Computed values

Compound, Symmetry, Method, avg. Im ε_inter for λ from 800 to 2500 nm
Ca2AgSi2, C2/m, r2SCAN meta-GGA, 9.6
CoIr, R-3m, r2SCAN meta-GGA, 72
Al4Au4Sr, I4/m, r2SCAN meta-GGA, 24
IrNi2Sc, P4/mmm, r2SCAN meta-GGA, 37
Mo3Sc2Si4, P21/c, r2SCAN meta-GGA, 35
Au2FePd5, I4/mmm, r2SCAN meta-GGA, 49
CrMnO6Sr2, P4/mmm, r²SCAN+U, 2.4
CGaHf2, R3m, r2SCAN meta-GGA, 26
Sb4TeY5, I4/m, r²SCAN+rVV10, 2.7
Ni3Rh2, I4/mmm, r2SCAN meta-GGA, 53
CrAlB, Cmcm, r2SCAN meta-GGA, 14
FeMn3Ti2, R-3m, r2SCAN meta-GGA, 51